Compound  System  Functional  Remark  Lowest unoccupied level of the slab (after the step, with any gaseous product gone, relative to vacuum) [eV]
Si(100)-(2×1) with a monolayer of hydrogen (one H on every dimerized Si)  reaction Si-H* + Y(MeCp)3 → Si-Y(MeCp)2* + MeCpH (ligand exchange on a hydrogen-ended surface), simulation cell of area 1.18 nm²  r2SCAN+rVV10  its k-points omit Γ, so the gap may be too wide  -2.63
hydrogen-covered Si(001) with a (2×1) reconstruction  reaction Ga(CH3)3(g) + H* → Ga(CH3)2* + CH4(g) (exchange with a surface group; the two bonds swap partners) at a surface Ge atom next to Ge, simulation cell of area 2.36 nm²  HSE06-D3(BJ)//r2SCAN+rVV10  its k-points omit Γ, so the gap may be too wide  -3.03